ReMgN2 [P6_3/mmc]; PBEsol; density of states N(E) averaged over approximately E_F ± 0.2 eV 0.698 states/eV per atom
K2NO8I [I-4m2]; PBE (remark: doubtful); average nearest-neighbor distance ⟨d_NN⟩ 1.818 Å
Cu2ScN2I [P-6m2]; PBEsol; density of states N(E) averaged over approximately E_F ± 0.2 eV 0.772 states/eV per atom; VRH shear modulus G 43.97 GPa; VRH Young's modulus 116.5 GPa; C11 196.2 GPa; C12 95.32 GPa; C13 60.22 GPa
Al5PAs3Sb [Cm], (010) surface, 8.1 Å thick film; LDA; IP 5.42 eV
CdGeAs2 [Amm2]; r2SCAN+D3(BJ) (remark: doubtful: the average over energy may be far from the value at the Fermi level itself, and can even change the other way); density of states N(E) averaged over approximately E_F ± 0.4 eV 0.260 states/eV per atom
Ti3CN2 [P-3m1], (10-10) surface, 5.2 Å thick film; PBE; density of states N(E) averaged over approximately E_F ± 0.2 eV 0.522 states/eV per atom
Nb2WCN2 [P3m1], S substituting for N (next to 6 Nb), 1 in 8; PBEsol; length of lattice vector a 2.955 Å; cell parameter along the c axis 8.670 Å; ⟨d⟩ from the doped site to its 6 NNs 2.330 Å; per-atom volume change ΔV/V_0 3.488 %
Sc3In2N5 [I4/mmm], (110) surface, 9.2 Å film; PBEsol; conduction band minimum below the vacuum level 3.47 eV
NbTaP2 [Pmm2]; SevenNet-0 (machine-learned potential); average volume per atom 16.1 A^3/atom
GaInNAs [P3m1], (11-20) surface, 7.5 Å thick film; optB86b-vdW; IP 5.20 eV
β-GaS [P63/mmc], sheet, 1 layer; LDA; m_h* (harmonic average over directions) 2.366 m_e
Pd4GeSi3 [R3], tin atom occupying a germanium lattice site (SnGe), site fraction 1/4; PET-OMAD-S (machine-learned potential); ΔE_sub 0.22 eV
HfMoS2Te2 [P3m1]; r2SCAN; calculated band gap 0.00 eV
Hf3GeO8 [P-43m], Y substituting for Hf, 1 in 6; PBE0; calculated energy gap between occupied and unoccupied states 0.000 eV
Cd2HgSeTe2 [P3m1], (11-20) surface, 4.5 Å film; PBEsol; calculated E_g (direct) 1.671 eV
Sn3GeS2Se6, nanosheet; r2SCAN (remark: doubtful: it includes the strain energy of another functional's geometry); E_mix (reference: Sn2SSe3 and Ge2SSe3 sheets of the same type) 11.53 meV per atom
MgSrO2 [Pnma]; PBE; length of lattice vector a 5.888 Å; unit cell dimension b 3.377 Å; cell parameter along the c axis 11.41 Å; density 4.215 g cm⁻³; average nearest-neighbor distance ⟨d_NN⟩ 2.144 Å; smallest interatomic separation 1.978 Å
CrF2 [P21/c], (001) surface, 4.7 Å film; PBE; γ_surf 0.77 J/m2
SnMn3 [P6_3/mmc], (0001) surface, 8.6 Å thick film; LDA (remark: doubtful: it includes the strain energy of another functional's geometry); γ_surf 2.35 J/m2
AuLaBaSi3 [Amm2], arsenic atom occupying a silicon lattice site (AsSi) (site 1 of 6), site fraction 1/12; r2SCAN; length of lattice vector a 4.286 Å; unit cell dimension b 9.267 Å; cell parameter along the c axis 14.78 Å; ⟨d⟩ from the doped site to its 3 NNs 2.627 Å; per-atom volume change ΔV/V_0 0.431 %
In2Ga2As3Sb [R3m], Si substituting for Ga (site 2 of 2), 1 in 8; r2SCAN (remark: doubtful); calculated energy gap between occupied and unoccupied states 0.000 eV
BeSiCTe [R3m]; PBE+D3(BJ); E_f 0.60 eV/atom
rutile-type IrO2, chlorine atom occupying an oxygen lattice site (ClO), site fraction 1/16; PBE (remark: doubtful: it includes the strain energy of another functional's geometry); ΔE_sub 3.01 eV
TiMo2RuN2 [Imm2], W substituting for Mo (site 2 of 2), 25% W; WC; density of states N(E) averaged over approximately E_F ± 0.4 eV 0.547 states/eV per atom